(1 1 2)-oriented tetragonal Y₂PdAu₃ surface in P4mm; LDA; surface energy γ 1.41 J/m²
orthorhombic LiMgMnV₆O₁₂ in Imma; HSE; theoretical band-gap energy 1.95 eV
Al4SnO8 in P-1; HSE; theoretical band-gap energy 4.75 eV
hexagonal Co₃Ni₅ in P6̄m2; r²SCAN; shear modulus of elasticity 98 GPa; elastic modulus (E) 257 GPa
tetragonal SrAl₂C₂ in I4/mmm; r²SCAN; cell volume per atom 14.5 Å3/atom
rhombohedral BaZnAl₄Si₂ in R3m; r²SCAN; ΔE_f -0.10 eV per atom
(1 0 0)-oriented cubic Sc₃Te₄ surface in I4̄3m; r²SCAN; r²SCAN adsorption energy E_ads of molecularly adsorbed CO₂ -1.27 eV
(1 0 0)-oriented orthorhombic YAu₃ surface in Pmmn; r²SCAN; work function 4.14 eV
trigonal Ti₄Pt₂C₂N in P3̄m1; GGA-PBEsol; ΔE_f -1.07 eV per atom
(5 1 0)-oriented monoclinic Bi₂MgS₄ surface in C2/m; r²SCAN; surface energy γ 0.41 J/m²
(1 0 3)-oriented tetragonal V₃W₂Re₂Os₂Al surface in I4/mmm; r²SCAN; surface energy γ 3.52 J/m²
millerite (nickel sulphide), (101̄1)-oriented surface; r²SCAN; surface energy γ 0.71 J/m²
trigonal BaThZn₂Si₂ in P3̄m1; r²SCAN; theoretical band-gap energy 0.00 eV
tetragonal Ir₅Zn₂SiB₂ in P4/mbm; r²SCAN; ΔE_f -0.40 eV per atom
Ba8Pt3Bi3 in R3, (01-12) surface; r²SCAN+rVV10; surface energy γ 0.56 J/m²
tetragonal silver iron disulfide (AgFeS₂) in I4̄2d; r²SCAN; compression modulus 66 GPa